Task: estimate the r2SCAN result for L10 PtZn (remark: not checked against measurements).
Answer: ballistic conductance per area (across the (001) plane) 0.856 ×10¹⁵ S/m², ballistic conductance per area (across the (100) plane) 0.659 ×10¹⁵ S/m², ballistic conductance per area (across the (110) plane) 0.606 ×10¹⁵ S/m², ballistic conductance per area (across the (101) plane) 0.718 ×10¹⁵ S/m², ballistic conductance per area (across the (111) plane) 0.675 ×10¹⁵ S/m² and ballistic conductance per area (mean over all planes) 0.702 ×10¹⁵ S/m²